Al2Ca2O9Sn2 (space group Pbcn), oxygen monovacancy, 8d site (0.01, 0.23, 0.93); r²SCAN with HSE06 band edges (remark: further charges may be stable); zero-phonon energy for hole capture at a centre of charge 0: 3.09 eV; Franck-Condon shift d_FC for capture of a hole by a center of charge 0: 1.79 eV; mean phonon energy E_ph for capture of a hole by the 0 charge state: 44 meV; lower bound on the Huang–Rhys factor S for hole capture in charge state 0: 41.0; classical barrier for nonradiative hole capture in charge state 0: 0.24 eV; emission maximum assuming radiative hole capture by a center of charge 0: 1.30 eV